{"compound": "bixbyite In₂O₃", "space_group": "Ia3̄", "system": "Re replacing In, 6-coordinate In site, mean In–O bond length 2.19 Å, spin-only moments 1 μB (charge +3) and 2 μB (charge +2)", "method": "HSE06", "remark": "such barriers missed their lab check, and real ones can be far lower", "ΔEb for electron capture, q = +3 (classical, from potential energy curves along the configuration coordinate) [eV]": 0.00, "Eb (Marcus), electron capture, q = +3 [eV]": 0.00}